Simulation summary

Crystal, System, Functional, Remark, "Core-level C 1s binding-energy shift (relative to C bonded to 2 H, N and C in gaseous Ga(NEt2)3) [eV]"
α-cristobalite SiO2(101) surface with 4.9 single silanol groups per nm², "C atom (in C12H31GaN3; bonded to 2 H, N and C; C-N 1.47 Å, C-C 1.52 Å; one of 4 alike) of reacted Ga(NEt2)3 (turned into C12H31GaN3 (with H from the slab, on O)), 0.61 nm⁻² coverage", HSE06 ΔSCF on r2SCAN+rVV10 geometries, not checked against measurements; other products may be lower, 0.19